Within r2SCAN+rVV10, a neutral Bi atom on Si's site in strained Si(001)-2x1:H (+1.5% in-plane, negative for compression) (2.44 nm² surface cell) is found to have an average bismuth–host bond length in the first atomic layer of the surface of 2.75 Å, an avg. Bi-host bond length (Bi in atomic layer 2) of 2.73 Å, a mean Bi–host bond length at a layer-3 site between the dimer rows of 2.69 Å, a mean bond length of Bi to its host neighbors in the third layer below a dimer row of 2.65 Å, a d̄(Bi–host), fourth layer, inter-row site of 2.69 Å and a mean host–Bi bond length for substitutional Bi in the fourth atomic layer under a dimer row of 2.62 Å.